Computed values

At the r²SCAN level, a silicon–hydrogen defect pair (Si_Y–Hᵢ) in C-type yttrium oxide (charge 0, C3 symmetry, local vibrational mode: the 4th highest of 4) (remark: its lab check passed, but had no case like this; the structure may be metastable in r2SCAN) shows an isotope shift of the harmonic wavenumber (³⁰Si in place of ²⁸Si at the defect's Si) of -3.8 cm-1.

At the r²SCAN level, a boron–phosphorus defect pair (B_Ga–P_N) in alpha-gallium nitride (charge 0, Cs symmetry, local vibrational mode: the 7th highest of 7, mostly of atoms other than the defect's B, in a phonon gap) (remark: its lab check passed, but had no case like this) shows an isotope shift of the harmonic wavenumber (¹⁰B in place of ¹¹B at the defect's B) of 1.4 cm-1.

At the r²SCAN level, Ag on Zn's site next to interstitial Li in wurtzite ZnO (P63mc) (charge 0, Cs symmetry, local vibrational mode: the 5th highest of 6, mostly of atoms other than the defect's Li, in a phonon gap) (remark: its lab check passed, but had no case like this) shows an isotope shift of the harmonic wavenumber (¹⁸O in place of ¹⁶O at an O 1.83 Å from the defect's Li) of -9.8 cm-1.